wurtzite Ga0.67Sc0.33N(0001) film sandwiched between Hf-terminated HfN(111) electrodes under short-circuit conditions, 8 cation planes thick, ordered alloy with zigzag chains of the rarer cation, rock-salt HfN strained to fit the film, single domain, at the interface that the polarization points toward by r2SCAN+rVV10 (remark: not checked against measurements; an interface reacted) => areal density of contacts between nitrogen in the film and hafnium in the electrode 31.7 per nm², length of the shortest contact between nitrogen in the film and hafnium in the electrode 2.12 Å, ⟨d⟩ of N(film)–Hf(electrode) contacts 2.13 Å, areal density of contacts between gallium in the film and hafnium in the electrode 21.1 per nm², length of the shortest contact between gallium in the film and hafnium in the electrode 3.35 Å, ⟨d⟩ of Ga(film)–Hf(electrode) contacts 3.47 Å